* interstitial O near the interface of SiO2 on 4H-SiC(1-100), 5.5 Å into the 4H-SiC from interface 2, bonded to 1 C + 1 Si at charge 0, bonded to 4 Si at charge -2: HISS (remark: one site in one model; its depth differs with its charge; the same calculation in HSE06 missed its lab check) E(0/-2) − EV in terms of the 4H-SiC valence band edge 2.97 eV